Task: estimate the r2SCAN+rVV10 result for Ca3Al3N5 (P-1).
Answer: density 3.13 g/cm³, energy above competing phases -4 meV/atom and cohesive energy 5.25 eV/atom

Task: estimate the r2SCAN+U result for NiHfF$_{6}$ (nickel hafnium fluoride) (R-3).
Answer: density 5.15 g/cm³ and energy above competing phases 13 meV/atom

Q: What does r2SCAN meta-GGA give for Zr$_{4}$Zn$_{2}$O (zirconium zinc oxide) (C2/m)?
A: The density is 6.92 g/cm³, the energy above competing phases is 26 meV/atom, the cohesive energy is 5.10 eV/atom and the states at Fermi level is 0.87 per eV per atom.

Q: What does r2SCAN+rVV10 give for NaMgAs (sodium magnesium arsenide) (P4/nmm)?
A: The density is 2.99 g/cm³, the energy above competing phases is -96 meV/atom and the cohesive energy is 2.79 eV/atom.

Task: estimate the r2SCAN meta-GGA result for K3ZnH5 (I4/mcm).
Answer: density 2.01 g/cm³, energy above competing phases -1 meV/atom and cohesive energy 2.06 eV/atom

Task: estimate the r2SCAN meta-GGA result for Sc$_{3}$ZrN$_{4}$ (scandium zirconium nitride) (Pm-3m).
Answer: density 5.09 g/cm³, energy above competing phases -5 meV/atom, cohesive energy 6.77 eV/atom and states at Fermi level 0.13 per eV per atom

Task: estimate the r2SCAN meta-GGA result for ThFeIr$_{2}$ intermetallic (P4/mmm).
Answer: density 15.75 g/cm³, energy above competing phases 273 meV/atom, cohesive energy 6.61 eV/atom and states at Fermi level 0.50 per eV per atom

Task: estimate the r2SCAN+rVV10 result for Pb$_{3}$TeSe$_{2}$ (P-3m1).
Answer: density 8.18 g/cm³, energy above competing phases 7 meV/atom and cohesive energy 3.45 eV/atom

Task: estimate the r2SCAN meta-GGA result for YZr$_{3}$O (yttrium zirconium oxide) (Pm-3m).
Answer: density 6.34 g/cm³, energy above competing phases 257 meV/atom, cohesive energy 5.84 eV/atom and states at Fermi level 0.90 per eV per atom

Task: estimate the r2SCAN+U result for SrTi$_{2}$Nb$_{2}$O$_{6}$ (strontium titanium niobium oxide) (P4/mmm).
Answer: density 5.74 g/cm³, energy above competing phases 51 meV/atom and states at Fermi level 0.15 per eV per atom

Q: What does r2SCAN meta-GGA give for V$_{72}$LiGe$_{23}$N$_{24}$ (Fmm2)?
A: The density is 6.68 g/cm³, the energy above competing phases is 27 meV/atom, the cohesive energy is 5.31 eV/atom and the states at Fermi level is 0.61 per eV per atom.

Q: What does r2SCAN meta-GGA give for Lu$_{8}$Ge$_{3}$VO$_{20}$ (P1)?
A: The density is 7.70 g/cm³, the energy above competing phases is 38 meV/atom and the cohesive energy is 6.56 eV/atom.

In experiments on Tc5Si3 (phase not stated), the density is 8.968 g/cm³ (X-ray).
Q: What does DFT (PBEsol) give for Tc5Si3 (I4/mcm)?
A: The density is 9.05 g/cm³, the energy above competing phases is 50 meV/atom and the states at Fermi level is 0.87 per eV per atom.

Task: estimate the r2SCAN meta-GGA result for LiTa$_{3}$O$_{8}$ (lithium tantalum oxide) (C2/c).
Answer: density 8.18 g/cm³, energy above competing phases -10 meV/atom and cohesive energy 7.05 eV/atom

Task: estimate the r2SCAN+rVV10 result for Cs$_{2}$Pt$_{2}$Cd intermetallic (R-3m).
Answer: density 6.11 g/cm³, energy above competing phases 22 meV/atom, cohesive energy 3.21 eV/atom and states at Fermi level 0.55 per eV per atom

Task: estimate the r2SCAN meta-GGA result for In$_{3}$VO$_{6}$ (indium vanadium oxide) (Ia-3).
Answer: density 6.57 g/cm³, energy above competing phases 45 meV/atom and cohesive energy 4.90 eV/atom